## KMnO2 (space group P2_1/m)
r²SCAN+U+rVV10 results
site magnetic moment (max.): 3.30 μ_B
magnetization: 0.00 T
energy by which FM order is favored over the best competing order: -54.2 meV per magnetic atom